Calculated properties

| crystal | symmetry | system | method | remark | result |
|---|---|---|---|---|---|
| HCOOH(a) → CHOH(a) + O(a) on the Mo(111) facet | - | - | RPBE//rev-vdW-DF2 | not checked against measurements | surface reaction energy ΔE, each adsorbate in its own cell -0.29 eV |
| gas-phase dissociation Ru(EtCp)Et(CO)⁺ → Ru(EtCp)(CO)⁺ + C2H5 | - | - | ωB97M-V//ωB97X-D3(BJ) | not checked against measurements | dissociation energy (T = 0 K) 2.25 eV |
| H loss from C2H2* to give CHC* and H* on the N-terminated (10-11) facet of epsilon-TaN | - | - | optB88-vdW//rev-vdW-DF2 | not checked against measurements | surface reaction energy ΔE, each adsorbate in its own cell 0.06 eV |
| N at the (20-21)[1-210] symmetric tilt grain boundary in hcp Ru | - | interstitial, 4.18 solute atoms per nm² | r²SCAN | - | smallest distance between an nitrogen atom and any ruthenium atom 2.07 Å; Bader charge of the N solute -1.07 e; solute-induced expansion normal to the boundary (relative to the clean boundary) 0.19 Å |
| HfO2 (amorphous) | - | reaction Hf-O + HBr → Hf-Br + H-O of one molecule with one Hf-O bond, single reaction site picked for a low TS: breaking bond 2.21 Å, first shell of attacked Hf 7 O, first shell of leaving O 3 Hf, angles to the bond at leaving atom 93° and 122° | r2SCAN+rVV10 | a learned potential made the glass; the molecule splits at another bond first; the attacked bond doesn't fully break | calculated HOMO–LUMO gap of the product cell at Γ 3.86 eV |
| elementary step Zn(C2H5)(hfac)* → hfac* + Zn(C2H5)* over Cu(111) | - | hfac: hexafluoroacetylacetonate | harmonic transition-state theory on r2SCAN+rVV10//rev-vdW-DF2 | the same calculation in rev-vdW-DF2 missed its lab check on barriers | base-10 logarithm of the forward reaction rate constant in s⁻¹ at 200 °C 10.0; base-10 logarithm of the forward reaction rate constant in s⁻¹ at 300 °C 10.5; base-10 logarithm of the forward reaction rate constant in s⁻¹ at 400 °C 10.8; lg(k_rev/s⁻¹) at 300 °C, site-normalised, unit coverages 11.5; log10 of the reactive uptake coefficient per gas-surface collision at T = 300 °C 0.0 |
| amorphous In-Ga-Zn-O (In:Ga:Zn = 2:1:2) | - | In atom (bonded to 6 O; to 5 O without the defect; 3.49 Å from the defect) at an O vacancy (charge 0; the missing O was bonded to 2 Ga and 1 Zn; nearest metals Ga at 1.4 Å, Ga at 1.7 Å, Zn at 2.0 Å, Zn at 3.0 Å and In at 3.2 Å) | LAK on r2SCAN geometries | such values missed their lab check, which had only other elements; a learned potential made the glass | C_Q(¹¹⁵In) -143 MHz |
| vacant O site near the boundary between non-crystalline ZrO2 and non-crystalline SiO2 | - | 0.3 Å into the amorphous ZrO2 from interface 1, total charge 0, reaction: the O vacancy + H2 → 2 H on its cations | r2SCAN+rVV10 | one path at one site in one model; the H2 is bound to the site; may include a change elsewhere in the stack; not checked against measurements | ΔE_TS vs. neutral site + H2(g) 0.48 eV; final-state energy, E_FS, with the bare neutral site and H2 in the gas phase as the energy zero -0.81 eV |
| borophosphosilicate glass (BPSG) with 3 B and 2 P atoms per 14 Si atoms (Si28B6P4O75 cell) | - | one triplet O2 molecule, at one cell's bottleneck, in a ring of 9 Si, 2 B and 11 O atoms, centred 2.05 Å from the nearest atom of the undisturbed glass, closest contact O to B 2.48 Å | r2SCAN on r2SCAN+rVV10 geometries | not checked against measurements; the glass is a bond-switching model; the search can miss sites where the gas takes an electron or reacts | gas permeation barrier, taken as the maximum insertion energy along the easiest path through the glass with respect to the free gas 0.95 eV; bottleneck energy of the easiest diffusion path through the glass, relative to the most stable site 1.02 eV |
| substrate-free Hf0.5Zr0.5O2 film 6 cation layers thick, cut parallel to the (100) plane of the antipolar Pbca crystal | - | uncapped, strained -3% along both in-plane axes, Hf and Zr each occupying every other cation plane, face indexed on a 10.0 × 5.2 × 5.1 Å lattice | HSE06 on r2SCAN+rVV10 geometries | this method missed its lab check; it may have no barrier to the lower form; only metastable; the k-mesh can miss a band edge | ionization energy (IE) from the bulk VBM to the mean vacuum level of the two faces 8.89 eV |
| beta-Si3N4 | P63/m | Sc on Si's site | HSE | less sure for a partly filled d or f shell; a charge may not be stable; the carriers may be the host's own; the host's gap may be too narrow; not checked against measurements | (1-/3-) charge transition level above the VBM 5.72 eV; (1-/3-) charge transition level below the CBM 0.05 eV |
| hexagonal gallium(III) phosphide (GaP) | P6_3mc, #186 | γ-line for a rigid shift of 1/3[-12-10] on the (10-10) plane, glide plane in the 2.22 Å interlayer gap | HSE06 on r2SCAN geometries | not checked against measurements | unstable stacking fault energy γ_usf with in-plane relaxation also allowed 1330 mJ/m² |